InGaZnO4 quenched into the amorphous state at 270 K ps⁻¹, O atom (bonded to 1 In and 2 Zn; 3.23 Å from the defect) at interstitial H (charge +1; as a hydroxyl; nearest metals In at 2.4 Å, In at 2.6 Å, Zn at 2.8 Å, Zn at 2.8 Å and Ga at 2.8 Å)
functional: r2SCAN meta-GGA
remark: such values missed their lab check; a learned potential made the glass
¹⁷O C_Q: 5.46 MHz
η_Q: 0.44

Pt_Co defect 2.1 Å beneath the Al/Co-terminated (110) surface of CoAl
functional: rev-vdW-DF2
height of Pt relative to the top atomic plane of the clean surface: -2.10 Å
Pt displacement from the ideal lattice site: 0.04 Å
distance between Pt and the closest Al atom: 2.53 Å
distance between Pt and the closest Co atom: 2.78 Å
Bader charge of the platinum atom: -2.46 e
largest host-lattice atomic displacement u_max: 0.17 Å

quartz (silica) (space group P3221, No. 154), Pd_Si, total magnetization (μB): 2 for q = 0, 1 for q = -1, metastable minimum for q = 0
functional: HSE06 hybrid DFT
remark: a lower state was found; such barriers missed their lab check, and real ones can be far lower
height of the crossing point above the initial-state minimum in the configuration coordinate diagram, hole capture at q = -1: 1.13 eV
nonradiative hole capture barrier in the Marcus approximation, charge state -1 before capture: 0.75 eV

cyclo[CCHCHCHCH] adsorbed on Mo(110)
functional: rev-vdW-DF2
remark: this method missed its lab check
E_f (vs. CH4(g), H2(g)): 3.90 eV